Computed values

We ran r²SCAN on O vacancy near the amorphous La2O3/amorphous SiO2 interface (d = 4.9 Å from interface 2 into a-La2O3, local coordination 4 × La) (remark: one site in one model; the glass itself may hold the carrier; the same calculation in HSE06 missed its lab check) and found that its transition level above valence band of amorphous La2O3 (+1/0) is 3.57 eV.